First-principles data

cyclo[C(CHCH3)CHCHCHCH] adsorbed on Al-terminated NiAl(100) by optB88-vdW//rev-vdW-DF2 (remark: the same calculation in rev-vdW-DF2 missed its lab check on binding energies) -> harmonic free energy of adsorption at 10 Pa (200 °C) -1.93 eV, harmonic free energy of adsorption at 10 Pa (300 °C) -1.64 eV, harmonic free energy of adsorption at 10 Pa (400 °C) -1.34 eV